## a-GeSe2, reaction Se-Se + H2 → Se-H + H-Se of one molecule with one Se-Se bond, at one 2.31 Å bond picked for a low transition state and for a low product, with the attacked Se bonded to 1 Se and 1 Ge, and the leaving Se to 1 Se and 1 Ge at an angle of 100° to the bond, at the transition state
r²SCAN+rVV10 results
remark: a learned potential made the glass; other bonds change too; the highest of 2 saddles; a higher saddle may lie on the way
attacked-Se Bader charge: -0.31 e
net Bader charge on the departing Se: -0.44 e
Bader charge of the molecule-derived attacking H: -0.10 e
Bader charge on the transferred H atom: 0.08 e